DFT results

* As2MnNaO7 (space group C2): r2SCAN+U electron mass (at 21° from [101]) 1.0 m_e, electron mass (along b) 1.5 m_e, electron mass (along [10−1]) 8.2 m_e
* F7GeRb3 (space group R-3m): r²SCAN electron mass (in the ab plane) 0.58 m_e, electron mass (along c) 0.59 m_e
* Ba2BiCsO5 (space group Immm): r²SCAN electron mass (along a) 0.62 m_e, electron mass (along c) 0.68 m_e, electron mass (along b) 1.9 m_e
* Br3HgMn (space group C2/m): r2SCAN+U+rVV10 electron mass (at 14° from a) 0.64 m_e, electron mass (along b) 2.0 m_e, electron mass (at 14° from the normal to the ab plane) 8.0 m_e
* C16H16N4O (space group P-1): r2SCAN+rVV10 electron mass (at 16° from [110]) 5.7 m_e, electron mass (at 24° from [1−10]) 6.2 m_e, electron mass (at 6° from [10−1]) 16 m_e
* Br6Li5Na (space group C2/m): r²SCAN electron mass (at 10° from c) 0.37 m_e, electron mass (across that direction) 0.36 m_e
* ordered Rb1.5Na0.5IrO4 (space group C2/m): r²SCAN electron mass (along b) 2.9 m_e, electron mass (along a) 28 m_e
* Cs3Mn2Cl2F5 (space group I4/mmm): r2SCAN+U electron mass (in the ab plane) 0.52 m_e, electron mass (along c) 0.41 m_e
* CdHfBr6 (space group P-31c): r2SCAN+rVV10 electron mass (in the ab plane) 1.6 m_e, electron mass (along c) 24 m_e
* CoFeLi3O5 (space group C2/m): r2SCAN+U electron mass (at 3° from c) 2.1 m_e, electron mass (at 3° from the normal to the bc plane) 9.1 m_e, electron mass (along b) 11 m_e
* In2Se4Sr (space group I422): r2SCAN+rVV10 electron mass (in the ab plane) 0.51 m_e, electron mass (along c) 0.17 m_e
* Ca3OTe2 (space group C2/c): r2SCAN+rVV10 electron mass (at 23° from the normal to the bc plane) 0.59 m_e, electron mass (along [10−1]) 0.94 m_e, electron mass (along b) 3.1 m_e
* LaSe4TbTl2 (space group P2/m): r2SCAN+rVV10 electron mass (at 2° from a) 0.48 m_e, electron mass (along b) 0.88 m_e, electron mass (at 2° from the normal to the ab plane) 3.9 m_e
* Tl2TiS4 (space group Pbca): r2SCAN+rVV10 electron mass (along a) 2.4 m_e, electron mass (along b) 2.8 m_e, electron mass (along c) 5.5 m_e
* C10H11BrO3 (space group Cc): r2SCAN+rVV10 electron mass (at 6° from c) 8.9 m_e, electron mass (at 6° from the normal to the bc plane) 27 m_e
* alpha-MnMoO4-type chromium vanadate: r2SCAN+U electron mass (at 12° from [10−1]) 5.4 m_e, electron mass (at 9° from [101]) 11 m_e, electron mass (along b) 13 m_e